Computed values

LaScTa2O8 in P2 by DFT-r2SCAN (remark: doubtful: it includes the strain energy of another functional's geometry) => formation energy per atom -3.5 eV/atom
Pt3NiS4 in R3m, #160 by DFT-PBE (remark: doubtful: it includes the strain energy of another functional's geometry) => formation energy per atom -0.3 eV/atom